Simulation summary

## β-Si3N4(0001) substrate with reactive-site densities of 6.0 OH/nm² and 6.0 NH/nm², reaction O-H* + Hf(NMe2)4 → O-Hf(NMe2)3* + HNMe2 (first ligand exchange), 1.50 nm² cell
HSE06-D3(BJ)//r2SCAN+rVV10 results
remark: not checked against measurements
energy of adsorption before reaction, with negative values for bound states: -0.89 eV
reaction energy after desorption of the gaseous product, relative to the separated reactants: -1.71 eV
E(adsorbed products) − E(separated reactants), before desorption: -1.99 eV
desorption energy of the gaseous product: 0.29 eV

## stack of HfO2/nitrided SiO2 on Si(001), interface 1, the upper (001) face of Si against SiO2
TASK results
remark: one small model of the interface; the same calculation in HSE06 missed its lab check
valence band offset, E_VBM(Si) − E_VBM(a-SiO2): 3.54 eV
electron barrier height from the Si CBM to the amorphous SiO2 CBM: 3.95 eV

## gas-phase reaction e + MgH(OH) → OH⁺ + MgH + 2e
r2SCAN-D4//ωB97X-D3(BJ) results
remark: not checked against measurements
0 K thermochemical limit for the reaction: 17.54 eV

## the gas-phase dissociative ionization e⁻ + CClBrI2 → CClI2⁺ + Br + 2 e⁻
B2GP-PLYP-D3(BJ)//ωB97X-D3(BJ) results
remark: this method's mean absolute error is over its lab check's limit
0 K thermochemical limit for the reaction: 9.73 eV

## baddeleyite (ZrO2), Ge dopant on a Zr site, net spin 1 μB at charge -1 and 0 μB at charge -2
DD-r2SCAN results
remark: one charge is never the lowest (negative U)
(-/2-) CTL above the VBM: 4.00 eV
(-/2-) CTL below the CBM: 2.01 eV

## threefold-coordinated Ge atom with one dangling bond and three Ge neighbours, near the interface between GeO2 and Ge(001), 1.5 Å into the Ge from interface 2, total charge +1, reaction: Ge-H → bare Ge + H in a nearby bond
r²SCAN results
remark: one path at one site in one model; a carrier stays in the bands, so the reacting atoms have another charge; only H's modes are counted; not checked against measurements
zero-point vibrational energy (ZPVE) correction to the forward barrier height, with H: -0.058 eV
ZPE correction to the forward barrier (D): -0.041 eV
zero-point vibrational energy correction to the reverse activation barrier, ordinary hydrogen (¹H): -0.038 eV
ZPE(transition state) − ZPE(final state) for deuterium: -0.027 eV
zero-point energy contribution to ΔE of reaction, with hydrogen: -0.020 eV
ΔE_ZPE (reaction, D): -0.014 eV

## the gas-phase reaction MgCpEt → MgCp + Et
a collision-limit estimate on r2SCAN-D4//PBE0-D3(BJ) results
remark: not checked against measurements
log10 k∞ (s⁻¹), upper bound, 200 °C: -4.9
log10 k∞ (s⁻¹), upper bound, 300 °C: -0.8
log10 k∞ (s⁻¹), upper bound, 400 °C: 2.0

## bare Cu(111), reaction [C4H9S]* + Ru(tmm)(CO)3 → [C4H9S]Ru(tmm)(CO)2* + CO (Ru(tmm)(CO)3 = tricarbonyl(trimethylenemethane)ruthenium) at a full inhibitor layer of butanethiol (bound by BuSH → C4H9S* + ½ H2; 6.1 per nm²), 1.48 nm² cell, gas at 10 Pa
transition-state theory on optB88-vdW//r2SCAN+rVV10 results
remark: not checked against measurements; from a constrained structure, not a true saddle; with estimated vibrations
decadic logarithm of the rate coefficient in s⁻¹ for reaction out of the adsorbed state at 250 °C: -59.0